HSE06 hybrid DFT run on cubic Na₂PtH₆ [Fm3̄m], point defect Ca_{Na} finished: defect's acceptor level by HSE06, above the valence-band top = 4.60 eV
the study of a defect in HSE06 (on r2SCAN's structures) run on calcite-type InBO₃ [R3̄c], point defect N_{O} finished: defect's acceptor level by HSE06, above the valence-band top = 2.81 eV, defect's deepest level by HSE06, from the nearer band edge = 1.89 eV